Simulation summary

Calculations on CaCoRh2O5 (space group Cmcm) with r2SCAN+U (remark: the magnetic order is undecided) yield a magnetic moment of 0.00 μB per atom.
Calculations on AlGe2Si2As (space group P3m1, trigonal) (temperature: 300) with r2SCAN yield a lattice thermal conductivity along the most conductive direction at 300 K (BTE, r2SCAN) of 97.38 W/(m·K), an isotope-pure κph at T = 300 K, averaged over directions (BTE, r2SCAN) of 115.48 W/(m·K), a four-phonon scattering rate of heat-carrying phonons normalized to their total rate at 300 K (Boltzmann equation, r2SCAN functional) of 12.5 %, a phonon mean free path at which the normalized cumulative κL reaches 0.5 (BTE with r2SCAN, T = 300 K) of 557.1 nm, an a-axis lattice thermal conductivity at 300 K (r2SCAN, phonon BTE) of 97.38 W/(m·K) and a κ_lat,b (300 K, BTE, r2SCAN) of 97.38 W/(m·K).
With HSE06, we obtain for La2Ti2O5S2 (space group I4/mmm) a calculated minimum direct energy gap of 2.07 eV and a calculated band gap including spin-orbit coupling of 1.99 eV.
Calculations on Dy2Mn2BeB7 (space group Pmc21) with r2SCAN yield a modulus of elasticity in shear of 182 GPa and a tensile modulus of 409 GPa.
With PBEsol, we obtain for Ca5Sm2Rh (space group C2/m, monoclinic) a mean atomic volume of 36.0 Å^3/atom.
Experiment gives AlN (P63mc) a cohesive energy of 5.76 eV per atom (heats of formation). Experiment gives AlN (cph, P63mc) a density of 3.27 g/cm³ (from lattice parameter). Calculations on AlN (space group F-43m, cubic) with r2SCAN yield a calculated density of 3.27 g cm⁻³, an E_hull (compound itself excluded from the hull) of 24 meV/atom and a cohesive energy Ec of 5.81 eV/atom.
With AMSET (on r2SCAN's bands), we obtain for NaSbTeO6 (space group P321, trigonal) (wavelength: 248, thickness: 2000, diameter: 80, bias: 5, gap: HSE06, bands: semilocal) an electron mobility (μe) in the PD of 106.7 cm²/Vs and a hole mobility in the photodiode of 1.3 cm²/Vs.
With r2SCAN, for the best-conducting or the mean polarisation, we obtain for La4IrO7 (space group C2/m, monoclinic) a lowest plasmon energy ħω_p (highest-conductivity or averaged polarization) of 1.54 eV.
Calculations on TiWC2 (space group P63/mmc, hexagonal) with r2SCAN yield a mean atomic volume of 10.1 Å^3/atom.
With r2SCAN, we obtain for PdAg (space group P63/mmc, hexagonal) a formation energy of -0.07 eV/atom.
In experiments on CuO (monoclinic, C2/c), the formation enthalpy is -155.2 kJ/mol (298 K). Calculations on CuO (space group Pm-3m, cubic) with r2SCAN+U yield a formation energy of -0.40 eV/atom.
Calculations on Li5Ir4F (space group P63/mmc, hexagonal) with r2SCAN+rVV10 yield a bulk modulus of 152 GPa.
With Boltzmann equation in PET-OMat, on a structure that the potential relaxed and DFT didn't, with Sc's mass set to 157.2, we obtain for Gd3ScO6 (space group Ia-3, cubic) (temperature: 300, mass of: Sc, mass: 157.2) a mean phonon thermal conductivity at 300 K from ML-potential Boltzmann transport with mass substitution on one element of 4.98 W/(m·K), a phonon thermal conductivity κph in the best heat-conducting direction at 300 K with the mass of one atomic species altered (Boltzmann transport, machine learning interatomic potential) of 4.98 W/(m·K), a lowest directional κL at 300 K from the phonon Boltzmann transport equation using a machine-learning interatomic potential, with one element's mass modified of 4.98 W/(m·K), a lattice thermal conductivity anisotropy ratio κ_max/κ_min at 300 K (BTE, machine-learned potential, one element's mass changed) of 1.00, an isotopically pure κ_lat at 300 K (orientational average, phonon BTE, machine-learned force field, mass substitution on one element) of 4.99 W/(m·K) and an average phonon linewidth-to-frequency ratio at 300 K from the Boltzmann transport equation using a machine-learned potential with the mass of one element altered of 3.25 %.
Calculations on Na4CoGa3O8 (space group R-3m) with HSE06 yield a calculated band gap Eg of 4.24 eV.
Calculations on Ti5B4C3 (space group P-3m1) with r2SCAN yield a r2SCAN electron-phonon resistivity at 300 K in the lowest-resistivity direction of 7.73 μΩ·cm, a resistivity ratio of the least conductive to the most conductive direction at the r2SCAN level of 1.08, an electrical resistivity due to phonon scattering at 77 K, calculated with Ziman's formula and the r2SCAN functional of 0.22 μΩ·cm, a temperature coefficient of the phonon-limited resistivity at 300 K in r2SCAN of 0.560 % per K, a τ_Drude (300 K, r2SCAN) of 44.0 fs and an intraband plasma energy at the r2SCAN level of 3.70 eV.
With r2SCAN, we obtain for Bi24V2O41 (space group P222, orthorhombic) a hydrostatic piezoelectric strain constant of 0.0 pC/N, a maximum shear piezoelectric coefficient of 51.4 pC/N and a maximum thickness-shear mode (TSM) coupling k² of 3.7 %.
Calculations on the (01-12) dolomite-type MgSn(BO3)2 surface with r2SCAN yield a surface energy per unit area of 1.11 J/m^2.
Calculations on MnZrF6 (space group R-3, rhombohedral) with PBEsol+U yield a maximum phonon frequency ω_max at Γ (with NAC) of 634 cm⁻¹, a highest principal index of refraction of 1.47 and a largest principal Born effective charge of Zr of 4.64 e.
With HSE06 with independent particles, we obtain for ordered Al2Ge0.5Si0.5Te (space group I-4, tetragonal) an ion-clamped IPA dielectric constant computed on HSE06 bands of 9.12 and an α at 248 nm based on the HSE06 electronic structure of 141.45 per μm.
With HSE06+D3, we obtain for Ca2TeBr2 (space group R3m, rhombohedral) a magnetic moment of 0.00 μB per atom.
With r2SCAN, we obtain for ordered Hg0.5Zn0.5Se0.5S0.5 (space group I212121, orthorhombic) a bulk modulus of 62 GPa.
Calculations on Sc2Ni2GeTe (space group I-42d, tetragonal) with r2SCAN yield a modulus of elasticity in shear of 71 GPa and a tensile modulus of 176 GPa.
Calculations on Pd2TiO6 (space group C2/m, monoclinic) with r2SCAN yield a modulus of elasticity in shear of 54 GPa and a tensile modulus of 146 GPa.
With an independent-particle absorption spectrum (r2SCAN, shifted to HSE06's gap), we obtain for Ge2O3Se (space group C2) a calculated offset of the absorption edge above Eg of 0.29 eV, a birefringence value (Δn) at λ = 589 nm of 0.331 and a n(589 nm) of 1.97.